Calculated properties

[r2SCAN-L] Mg6HgSe3Te4 in R3m (remark: doubtful: it includes the strain energy of another functional's geometry): E_form = -1.00 eV atom⁻¹
[PET-MAD-S 1.6 (machine-learned potential)] Cu₂SnS₂Se in Imm2, no. 44: E_form = -0.42 eV atom⁻¹
[r²SCAN] TaRh₃ in P6₃/mmc, no. 194: E_form = -0.62 eV atom⁻¹
[GGA-PBEsol] LiZn₂GaO₄ in I4̄2m, no. 121: E_form = -1.77 eV atom⁻¹
[RPA@r2SCAN] HfAuIn in F4̄3m, no. 216: E_form = -0.41 eV atom⁻¹
[MACE-MPA-0 (machine-learned potential)] ZnLa₂ in P4/mmm, no. 123: E_form = -0.22 eV atom⁻¹
[PET-MAD-S 1.6 (machine-learned potential)] Hg3Zn5S5Se3 in P3m1: E_form = -0.65 eV atom⁻¹
[LDA] La4Pt4SbP3 in Imm2 (remark: doubtful: it includes the strain energy of another functional's geometry): E_form = -1.32 eV atom⁻¹
[GGA-PBEsol] Li2CaSe2 in P-3m1: E_form = -1.57 eV atom⁻¹
[MACE-MPA-0 (machine-learned potential)] NaCaMgInBr₆ in R3, no. 146: E_form = -1.62 eV atom⁻¹
[vdW-DF-cx] ScVF₆ in Fm3̄m, no. 225: E_form = -3.52 eV atom⁻¹
[HSE06] Ti2WSi2 in P4/mbm: E_form = -0.74 eV atom⁻¹
[r²SCAN] Cd₂PdCuP₂ in P6̄m2, no. 187: E_form = -0.07 eV atom⁻¹
[TM] PoAlGaS₄ in I4̄, no. 82: E_form = -0.72 eV atom⁻¹
[r²SCAN] Ru2PdAl3 in Cmmm: E_form = -0.89 eV atom⁻¹
[GGA-PBEsol] TiNb₃Pd₈ in Immm, no. 71: E_form = -0.47 eV atom⁻¹